First-principles data

r2SCAN+rVV10 run on a-(SnO2)0.551(In2O3)0.261(Ga2O3)0.188 (remark: a learned potential made the glass) finished: gravimetric density = 6.412 g cm⁻³, E-modulus = 116 GPa, mean cation coordination number = 5.52, average distance between bonded atoms = 2.064 Å, energy of formation from the elements = -1.83 eV/atom
r2SCAN+rVV10 run on amorphous Y37Mg31Hf26La6 oxynitride with 34% N (remark: a learned potential made the glass) finished: gravimetric density = 6.006 g cm⁻³, E-modulus = 118 GPa, mean cation coordination number = 5.35, average distance between bonded atoms = 2.210 Å, energy of formation from the elements = -2.78 eV/atom
r2SCAN+rVV10 run on amorphous 41.8Ta2O5·39.7BaO·18.4GeO2 (remark: a learned potential made the glass) finished: gravimetric density = 6.588 g cm⁻³, E-modulus = 63.8 GPa, mean cation coordination number = 6.07, average distance between bonded atoms = 2.260 Å, energy of formation from the elements = -2.99 eV/atom
r2SCAN meta-GGA run on amorphous Cu50B25Ni25 (remark: a learned potential made the glass) finished: gravimetric density = 8.128 g cm⁻³, mean coordination number = 11.6, average distance between bonded atoms = 2.394 Å, energy of formation from the elements = 0.0496 eV/atom
r2SCAN+rVV10 run on amorphous 45.5SiO2·19.8Al2O3·34.7HfO2 (remark: a learned potential made the glass) finished: gravimetric density = 4.752 g cm⁻³, E-modulus = 112 GPa, mean cation coordination number = 4.81, average distance between bonded atoms = 1.864 Å, energy of formation from the elements = -3.23 eV/atom
r2SCAN+rVV10 run on amorphous Ga41In31Ge15Sn13 oxide (remark: a learned potential made the glass) finished: gravimetric density = 5.922 g cm⁻³, E-modulus = 107 GPa, mean cation coordination number = 5.16, average distance between bonded atoms = 2.001 Å, energy of formation from the elements = -1.86 eV/atom
r2SCAN+rVV10 run on a-(HfO2)0.78(ZrO2)0.12(SiO2)0.1 (remark: a learned potential made the glass) finished: gravimetric density = 8.163 g cm⁻³, E-modulus = 135 GPa, mean cation coordination number = 6.12, average distance between bonded atoms = 2.072 Å, energy of formation from the elements = -3.63 eV/atom
r2SCAN meta-GGA run on Co60Zr15B5P20 metallic glass (remark: a learned potential made the glass) finished: gravimetric density = 7.550 g cm⁻³, mean coordination number = 11.4, average distance between bonded atoms = 2.561 Å, energy of formation from the elements = -0.357 eV/atom
r2SCAN+rVV10 run on amorphous 27.4In2O3·48.4SnO2·24.2SiO2 (remark: a learned potential made the glass) finished: gravimetric density = 5.917 g cm⁻³, E-modulus = 108 GPa, mean cation coordination number = 5.46, average distance between bonded atoms = 2.046 Å, energy of formation from the elements = -1.99 eV/atom
r2SCAN+rVV10 run on amorphous 55.1ZnO·19.8In2O3·25.1SiO2 (remark: a learned potential made the glass) finished: gravimetric density = 5.333 g cm⁻³, E-modulus = 83.4 GPa, mean cation coordination number = 4.62, average distance between bonded atoms = 1.990 Å, energy of formation from the elements = -2.00 eV/atom
r2SCAN+rVV10 run on amorphous 71.9HfO2·24SiO2·4.2Al2O3 (remark: a learned potential made the glass) finished: gravimetric density = 7.402 g cm⁻³, E-modulus = 131 GPa, mean cation coordination number = 5.66, average distance between bonded atoms = 2.009 Å, energy of formation from the elements = -3.49 eV/atom
r2SCAN+rVV10 run on a-In17As48Se35 (remark: a learned potential made the glass) finished: gravimetric density = 5.098 g cm⁻³, E-modulus = 26.2 GPa, mean coordination number = 3.16, average distance between bonded atoms = 2.583 Å, energy of formation from the elements = -0.167 eV/atom
r2SCAN+rVV10 run on a-Ge16Te42Se29S13 (remark: a learned potential made the glass) finished: gravimetric density = 4.699 g cm⁻³, E-modulus = 18.0 GPa, mean coordination number = 2.38, average distance between bonded atoms = 2.510 Å, energy of formation from the elements = -0.0532 eV/atom
r2SCAN+rVV10 run on a-Si0.73B0.27O0.509N0.904 (remark: a learned potential made the glass) finished: gravimetric density = 2.638 g cm⁻³, E-modulus = 169 GPa, mean cation coordination number = 3.73, average distance between bonded atoms = 1.647 Å, energy of formation from the elements = -1.60 eV/atom
r2SCAN+rVV10 run on amorphous 38.9Ta2O5·48.6SiO2·12.5HfO2 (remark: a learned potential made the glass) finished: gravimetric density = 5.639 g cm⁻³, E-modulus = 77.7 GPa, mean cation coordination number = 4.95, average distance between bonded atoms = 1.856 Å, energy of formation from the elements = -3.04 eV/atom
r2SCAN+rVV10 run on a-Ag21Si25Se54 (remark: a learned potential made the glass) finished: gravimetric density = 4.834 g cm⁻³, E-modulus = 30.6 GPa, mean coordination number = 3.59, average distance between bonded atoms = 2.507 Å, energy of formation from the elements = -0.270 eV/atom
r2SCAN+rVV10 run on a-Si0.77B0.23O0.665N0.813 (remark: a learned potential made the glass) finished: gravimetric density = 2.539 g cm⁻³, E-modulus = 144 GPa, mean cation coordination number = 3.74, average distance between bonded atoms = 1.648 Å, energy of formation from the elements = -1.72 eV/atom
r2SCAN+rVV10 run on amorphous 38.9Al2O3·54.2ZrO2·6.9HfO2 (remark: a learned potential made the glass) finished: gravimetric density = 4.534 g cm⁻³, E-modulus = 144 GPa, mean cation coordination number = 5.38, average distance between bonded atoms = 1.975 Å, energy of formation from the elements = -3.42 eV/atom
r2SCAN+rVV10 run on amorphous 28.9Al2O3·27.3Ta2O5·43.8HfO2 (remark: a learned potential made the glass) finished: gravimetric density = 6.882 g cm⁻³, E-modulus = 116 GPa, mean cation coordination number = 5.44, average distance between bonded atoms = 1.964 Å, energy of formation from the elements = -3.27 eV/atom
r2SCAN+rVV10 run on amorphous 54In2O3·25Ga2O3·21Al2O3 (remark: a learned potential made the glass) finished: gravimetric density = 5.842 g cm⁻³, E-modulus = 119 GPa, mean cation coordination number = 5.17, average distance between bonded atoms = 2.034 Å, energy of formation from the elements = -2.13 eV/atom
r2SCAN+rVV10 run on amorphous 45.2ZrO2·15.5La2O3·13.5Y2O3·25.8HfO2 (remark: a learned potential made the glass) finished: gravimetric density = 6.426 g cm⁻³, E-modulus = 122 GPa, mean cation coordination number = 6.60, average distance between bonded atoms = 2.262 Å, energy of formation from the elements = -3.76 eV/atom
r2SCAN meta-GGA run on Co59Fe30Nb11 metallic glass (remark: a learned potential made the glass) finished: gravimetric density = 8.528 g cm⁻³, mean coordination number = 12.6, average distance between bonded atoms = 2.581 Å, energy of formation from the elements = 0.0694 eV/atom
r2SCAN+rVV10 run on amorphous 85.1HfO2·6.4Lu2O3·8.5TiO2 (remark: a learned potential made the glass) finished: gravimetric density = 9.244 g cm⁻³, E-modulus = 155 GPa, mean cation coordination number = 6.48, average distance between bonded atoms = 2.122 Å, energy of formation from the elements = -3.72 eV/atom
r2SCAN+rVV10 run on amorphous Ag9Se91 (remark: a learned potential made the glass) finished: gravimetric density = 4.772 g cm⁻³, E-modulus = 16.6 GPa, mean coordination number = 2.44, average distance between bonded atoms = 2.465 Å, energy of formation from the elements = 0.0827 eV/atom
r2SCAN+rVV10 run on amorphous Hf75Lu25 oxide (remark: a learned potential made the glass) finished: gravimetric density = 9.401 g cm⁻³, E-modulus = 137 GPa, mean cation coordination number = 6.26, average distance between bonded atoms = 2.132 Å, energy of formation from the elements = -3.74 eV/atom
r2SCAN+rVV10 run on a-Ge29Te71 (remark: a learned potential made the glass) finished: gravimetric density = 5.396 g cm⁻³, E-modulus = 20.7 GPa, mean coordination number = 2.63, average distance between bonded atoms = 2.674 Å, energy of formation from the elements = 0.0646 eV/atom
r2SCAN+rVV10 run on amorphous 47.1In2O3·44.1GeO2·8.8SnO2 (remark: a learned potential made the glass) finished: gravimetric density = 6.164 g cm⁻³, E-modulus = 102 GPa, mean cation coordination number = 5.37, average distance between bonded atoms = 2.064 Å, energy of formation from the elements = -1.77 eV/atom
r2SCAN+rVV10 run on amorphous 82SiO2·18MgO (remark: a learned potential made the glass) finished: gravimetric density = 2.373 g cm⁻³, E-modulus = 73.4 GPa, mean cation coordination number = 4.10, average distance between bonded atoms = 1.704 Å, energy of formation from the elements = -2.96 eV/atom
a learned potential run on a-As41Sb18Te27.5Se13.5 finished: specific mass = 5.283 g cm⁻³, number density (ρN) = 32.34 atoms/nm³, mean coordination number = 2.775
r2SCAN+rVV10 run on amorphous 73.9Al2O3·26.1HfO2 (remark: a learned potential made the glass) finished: gravimetric density = 4.466 g cm⁻³, E-modulus = 161 GPa, mean cation coordination number = 4.94, average distance between bonded atoms = 1.873 Å, energy of formation from the elements = -3.30 eV/atom
r2SCAN+rVV10 run on amorphous Ga66In34 oxide (remark: a learned potential made the glass) finished: gravimetric density = 5.888 g cm⁻³, E-modulus = 121 GPa, mean cation coordination number = 4.93, average distance between bonded atoms = 1.990 Å, energy of formation from the elements = -1.94 eV/atom
a learned potential run on amorphous Sb23As17S38.4Se21.6 finished: specific mass = 4.068 g cm⁻³, number density (ρN) = 34.94 atoms/nm³, mean coordination number = 2.467